Computed values

- Ti3C2Ga (space group P63/mmc): DFT-PBEsol (remark: without LO-TO splitting) top optical phonon 673 cm-1
- AgAl2B6 (space group P6/mmm): DFT-HSE06 (remark: without LO-TO splitting) top optical phonon 900 cm-1